DFT results

According to r2SCAN+rVV10, BiCdO2I (I4mm, #107) has an enthalpy of formation of -1.16 eV per atom.

According to r2SCAN, Co2SnGeS6 (P42cm, #101) has an enthalpy of formation of -0.42 eV per atom.

At the r2SCAN level, LuPdGe (Pnma, #62) shows an enthalpy of formation of -0.98 eV per atom.

At the r2SCAN+rVV10 level, Na2Bi2Al3F17 (P-1, #2) (nonmagnetic calculation) shows an enthalpy of formation of -3.31 eV per atom.

According to PBE, VCrH (P4/nmm, #129) has an enthalpy of formation of -0.08 eV per atom.

At the r2SCAN level, TaNiOs2 (Cmcm) shows an enthalpy of formation of -0.25 eV per atom.

At the vdW-DF-cx level, TlSbO2 (C2/c, #15) shows an enthalpy of formation of -1.11 eV per atom.

At the r2SCAN+rVV10 level, PtPoO4 (P21/c) shows an enthalpy of formation of -0.89 eV per atom.

At the r2SCAN level, K2TlH3S3 (R3, #146) shows an enthalpy of formation of -0.70 eV per atom.

According to r2SCAN, SiB2O5 (P1, #1) has an enthalpy of formation of -2.69 eV per atom.

At the PBE level, double perovskite Ba2TmTaO6 shows an enthalpy of formation of -3.20 eV per atom.

According to PBE, NpNi2Si2 (I4/mmm, #139) has an enthalpy of formation of -0.56 eV per atom.